{"compound": "six-coordinate site of α-AlF3(01-12)", "system": "top Al atom (originally bonded to 6 F) carrying 3 CF3COO (the surface has 3 F fewer), surface area of 1.92 nm² per cell", "method": "r2SCAN+rVV10", "remark": "a state may be metastable", "atoms-in-molecules (AIM) Bader charge of Al [e]": 2.64, "sum of the Bader charges of the ligands [e]": -2.59, "outward displacement Δz of the aluminum atom [Å]": 0.06, "length of the shortest bond between Al and a surface atom [Å]": 1.79, "number of unbroken bonds between the Al atom and the surface": 3}